First-principles data

## Na2LiAlH6 (Fm-3m), +2% uniaxial strain along [110]
GGA-PBEsol results
strain-induced change in total energy: 0.730 meV atom⁻¹
longitudinal stress in uniaxial tension (+) or compression (−): 1.367 GPa

## cubic ScN, +1% uniaxial strain parallel to [001]
AM05 results
strain-induced change in total energy: 1.227 meV atom⁻¹
longitudinal stress in uniaxial tension (+) or compression (−): 3.541 GPa

## InGaN2 (Cm), +0.8% uniaxial strain along [100]
PET-OMat-S (machine-learned potential) results
strain-induced change in total energy: 0.518 meV atom⁻¹
longitudinal stress in uniaxial tension (+) or compression (−): 1.501 GPa

## ordered Sn0.5Ge0.5 (R3m, #160), (0001) in-plane biaxial strain of +2%
GFN1-xTB (tight binding) results
strain-induced change in total energy: 6.213 meV atom⁻¹
mean in-plane stress σ_∥ (positive = tensile): 1.551 GPa

## ordered Ba0.5Sr0.5WO4 (I-4, #82), (001) in-plane biaxial strain of +0.75%
LAK results
strain-induced change in total energy: 0.443 meV atom⁻¹
mean in-plane stress σ_∥ (positive = tensile): 0.926 GPa

## ordered W0.5Mo0.5Co3 (P-6m2, #187), applied [1-100]–[0001] shear of +3.6%
PET-OMat-S (machine-learned potential) results
strain-induced change in total energy: 5.416 meV atom⁻¹
shearing stress (τ): 4.217 GPa

## MnCuZnAl (P4mm, #99), applied [100]–[001] shear of +1.12%
PET-OMat-S (machine-learned potential) results
strain-induced change in total energy: 0.477 meV atom⁻¹
shearing stress (τ): 1.039 GPa

## In2GeSiO7 (Cm), -1.2% biaxial strain in the (010) plane
SevenNet-l3i5 (machine-learned potential) results
strain-induced change in total energy: 2.063 meV atom⁻¹
mean in-plane stress σ_∥ (positive = tensile): -2.101 GPa

## ordered Hf0.5Ti0.5C (R-3m, #166), (0001) in-plane biaxial strain of -1.5%
r²SCAN results
remark: doubtful
strain-induced change in total energy: 9.374 meV atom⁻¹

## K8LiAlP4 (C2/m, #12), (010) in-plane biaxial strain of +0.5%
SevenNet-l3i5 (machine-learned potential) results
strain-induced change in total energy: 0.147 meV atom⁻¹
mean in-plane stress σ_∥ (positive = tensile): 0.126 GPa

## Pb3SSe2 (C2/m, #12), (001) plane strained biaxially by +3.6%, remaining dimensions unchanged
GGA-PBEsol results
remark: doubtful: it relaxed to a cell whose proportions differ from the given one's by over 8%
strain-induced change in total energy: 25.53 meV atom⁻¹
mean in-plane stress σ_∥ (positive = tensile): 3.811 GPa

## ordered PtNiGe0.5Si1.5 (Pm, #6), (010) in-plane biaxial strain of -0.8%
PET-OMat-S (machine-learned potential) results
strain-induced change in total energy: 0.736 meV atom⁻¹
mean in-plane stress σ_∥ (positive = tensile): -1.064 GPa